First-principles data

Within HSE06-D3(BJ), the band of the scissor of NH2 bonded to Hf (one mode per cell) at the reacting site after the step O-HfBr3* + NH3 → O-HfBr2(NH2)* + HBr (earlier: HfBr4 binds at O-H and loses Br as HBr) on α-cristobalite SiO2(101) surface with 4.9 single silanol groups per nm² (simulation cell of 1.6 nm²) (remark: not checked against measurements; the product may have lower forms) is found to have an infrared intensity (per cell, field normal to the surface) of 8.7 km/mol.
The band of the Si-N stretch of NH2 bonded to Hf and Si (mixed with the motion of the slab's own bonds; 5 modes per cell) at the reacting site before the step N-HfCl3* + N2H4 → N-HfCl2(NHNH2)* + HCl (earlier: HfCl4 binds at N-H and loses Cl as HCl) on β-Si3N4(0001) covered with NH2 (6.0 nm⁻²) and NH (6.0 nm⁻²) (simulation cell of 1.5 nm²) was studied in r²SCAN+rVV10 (remark: not checked against measurements), where its infrared intensity (per cell, field normal to the surface) equals 150 km/mol.
The band of the bend of SiH bonded to C and two Si (mixed with the antisymmetric Si-C stretch of C bonded to four Si; skeletal bend at C bonded to four Si; the lower in wavenumber of 2 such; one mode per cell) at the reacting site after the step SiH2Cl2(g) → SiHCl2* + H* (at the two atoms of one dimer (bare Si and bare C)) on bare silicon (001) surface with a 2×1 reconstruction (simulation cell of 2.4 nm²) was studied in PBEsol (remark: not checked against measurements; the product may have lower forms; less sure, as it couples to atoms that were held; rough, from few k-points), where its infrared intensity (per cell, summed over both in-plane directions) equals 73 km/mol.
Within PBEsol, the band of the Ga-O stretch of O bonded to Ga and Mo (mixed with the Mo-O stretch of O bonded to Ga and Mo; one mode per cell) at the reacting site after the step O-H* + MoO2Cl2 → O-MoO2Cl* + HCl on a-InGaZnO4 terminated by OH at an areal density of 6.9 nm⁻² (simulation cell of 1.2 nm²) (remark: not checked against measurements; one small patch, and a learned potential made the glass; the product may have lower forms; less sure, as it couples to atoms that were held; rough, from few k-points) is found to have an infrared intensity (per cell, summed over both in-plane directions) of 5.3 km/mol.